First-principles data

LiGa2Al (P4/mmm) by phonons alone in PBEsol, at 300 K -> electron mean free path λ (300 K) 13.1 nm
TlTaSe2 (P63/mmc) by phonons alone in PBEsol, at 300 K -> electron mean free path λ (300 K) 5.9 nm
half-Heusler MgNiSb (No. 216) by phonons alone in PBEsol, at 300 K -> electron mean free path λ (300 K) 13.6 nm
LiPd (No. 187) by phonons alone in r2SCAN, at 300 K -> electron mean free path λ (300 K) 41.8 nm
YPdGa2 (Cmcm) by phonons alone in PBEsol, at 300 K -> electron mean free path λ (300 K) 7.2 nm
CsTi2As2H (P4/mmm) by phonons alone in PBEsol, at 300 K -> electron mean free path λ (300 K) 5.9 nm
Hf2S (P-3m1) by phonons alone in PBEsol, at 300 K -> electron mean free path λ (300 K) 11.8 nm
Zr2N (No. 136) by phonons alone in r2SCAN, at 300 K -> electron mean free path λ (300 K) 5.8 nm
CaBeAl3 (No. 107) by phonons alone in PBEsol, at 300 K -> electron mean free path λ (300 K) 22.9 nm
ThTcSi (No. 129) by phonons alone in PBEsol, at 300 K -> electron mean free path λ (300 K) 3.5 nm
Sr2Pd4P3 (I-4m2) by phonons alone in r2SCAN, at 300 K -> electron mean free path λ (300 K) 5.8 nm
LiRh2Ge (No. 225) by phonons alone in PBEsol, at 300 K -> electron mean free path λ (300 K) 32.3 nm